Q: What does r2SCAN+rVV10 give for monoclinic Rb4AuICl2 (P2/m)?
A: The average volume per atom is 39.6 Å³ per atom.

Task: estimate the r2SCAN result for orthorhombic Lu2Pt (Pnma).
Answer: average volume per atom 23.1 Å³ per atom

Q: What does r2SCAN give for orthorhombic Ca4AlSn8 (Pmm2)?
A: The average volume per atom is 27.9 Å³ per atom.

Task: estimate the r2SCAN result for Hf4PdGa (I422).
Answer: average volume per atom 19.5 Å³ per atom

Q: What does r2SCAN+rVV10 give for C17H16O3S (P-1)?
A: The average volume per atom is 9.1 Å³ per atom.

Q: What does r2SCAN give for Pt2PdSi (Cmcm)?
A: The average volume per atom is 14.8 Å³ per atom.

Task: estimate the r2SCAN+rVV10 result for tetragonal Cs2KNp2S7 (I4/mmm).
Answer: average volume per atom 30.4 Å³ per atom

Task: estimate the r2SCAN+rVV10 result for monoclinic Cs2Ag2CaCl6 (C2/m).
Answer: average volume per atom 30.4 Å³ per atom

Task: estimate the r2SCAN+rVV10 result for SrSn4Te5 (Immm).
Answer: average volume per atom 32.9 Å³ per atom

Q: What does r2SCAN give for tetragonal Y3Rh2Pt (P4/mmm)?
A: The average volume per atom is 20.3 Å³ per atom.

Q: What does r2SCAN+rVV10 give for FrNbTe3 (P63mc)?
A: The average volume per atom is 36.6 Å³ per atom.

Q: What does r2SCAN give for tetragonal La2Ir4Sn3Sb (P-4m2)?
A: The average volume per atom is 21.9 Å³ per atom.